Computed values

Q: What does HSE06 defect energies in mass action give for Al-doped 4H-SiC (N_Al = 10^19.4 cm⁻³, T_growth = 2000 °C, anion share = 1)?
A: The log10 of the hole concentration in cm⁻³ is 18.21, the base-10 logarithm of the compensating charge per cubic centimeter is 15.25, the log₁₀ of the solubility C_sol in cm⁻³ is 20.08 and the solute supersaturation Δμ is -0.563 eV.

Task: estimate the r²SCAN result for LaIrGa intermetallic (Pnma, no. 62).
Answer: volume per atom 20.8 Å³/atom